Simulation summary

We ran PBEsol ΔSCF on r2SCAN+rVV10 geometries on a surface Co atom (bonded to 9 Co, and to O and C of the adsorbate; 0.1 Å above the adsorbate-free surface's top heavy atom; one of 3 alike) beside intact adsorbed W(CO)6 on bare Co(0001) (coverage 1.19 per nm²) (remark: its lab check passed, but had no case like this; its calibration, in a metal, may not carry over; at best metastable, as a reacted form is lower; about the mean of a spin-split line) and found that its core-level Co 2p3/2 binding energy (from the Fermi level, calibrated to one measured line) is 778.16 eV.